DFT results

We ran RPBE//r²SCAN+rVV10 on the etch step (*O)2SiF2 + CHF3(g) → (*O)SiF3 + *OCHF2 (CHF3 breaking the Si-O back bond; once the site has reacted with 1 HF) on α-cristobalite SiO2(101) with 4.9 F per nm² (1.63 nm² cell) (remark: r2SCAN+rVV10 missed its lab check on barriers) and found that its forward barrier from the adsorbed state is 2.97 eV, its E$_{TS}$ (relative to separated reactants) is 3.14 eV, its ΔE‡_rev is 2.26 eV and its overall activation barrier ΔE‡ (largest uphill difference between any state and a subsequent one) is 3.14 eV.